1. RhPtNi2 (P4mm): PET-OMat-S (machine-learned potential) frequency of the lowest Γ-point optical mode (negative values denote imaginary frequencies) 109.1 cm⁻¹
2. TiMgLi2O4 (I-4m2): MACE-MPA-0 (machine-learned potential) frequency of the lowest Γ-point optical mode (negative values denote imaginary frequencies) -165.7 cm⁻¹
3. Al3In2P4Sb (Cm): PET-OMat-S (machine-learned potential) frequency of the lowest Γ-point optical mode (negative values denote imaginary frequencies) 56.42 cm⁻¹
4. CdBiSb (P3m1): GGA-PBEsol frequency of the lowest Γ-point optical mode (negative values denote imaginary frequencies) 65.20 cm⁻¹
5. ordered Ag3In0.5Al0.5 (R-3): GGA-PBEsol frequency of the lowest Γ-point optical mode (negative values denote imaginary frequencies) 35.37 cm⁻¹
6. BiCu2Sc2 (P4/mbm): GGA-PBEsol frequency of the lowest Γ-point optical mode (negative values denote imaginary frequencies) 59.29 cm⁻¹
7. SrOs2O6 (P-31m): SevenNet-l3i5 (machine-learned potential) frequency of the lowest Γ-point optical mode (negative values denote imaginary frequencies) 98.97 cm⁻¹
8. RhKTe2 (R3m): GGA-PBEsol frequency of the lowest Γ-point optical mode (negative values denote imaginary frequencies) 86.52 cm⁻¹
9. CuCd2InS4 (I-42m): PET-OMat-S (machine-learned potential) frequency of the lowest Γ-point optical mode (negative values denote imaginary frequencies) 61.15 cm⁻¹
10. ZnInF6 (R-3): SevenNet-0 (machine-learned potential) frequency of the lowest Γ-point optical mode (negative values denote imaginary frequencies) 57.40 cm⁻¹
11. Cr6W7 (R-3m): MACE-MPA-0 (machine-learned potential) frequency of the lowest Γ-point optical mode (negative values denote imaginary frequencies) 61.20 cm⁻¹
12. Ni4Pd2Co (R3m): GGA-PBEsol frequency of the lowest Γ-point optical mode (negative values denote imaginary frequencies) 56.84 cm⁻¹